Computed values

We ran r2SCAN on Co1 Ge1 Sr2 in R3m, no. 160 ([0001] axis strained uniaxially by -2%) and found that its lattice constant a is 4.156 Å, its lattice constant c is 24.33 Å, its density is 4.200 g/cm³, its mean distance to the nearest neighbour is 2.785 Å, its shortest distance from Sr to its first shell of neighbours is 3.171 Å and its longest distance from Sr to its first shell of neighbours is 3.173 Å.
When LiMnS2 in C2/m (at 6 GPa) is calculated with PBEsol, the lattice constant a is 5.816 Å, the lattice constant b is 3.286 Å, the lattice constant c is 5.579 Å, the density is 3.925 g/cm³, the mean distance to the nearest neighbour is 2.323 Å and the mean distance from the Mn site to its 6 nearest neighbours is 2.292 Å.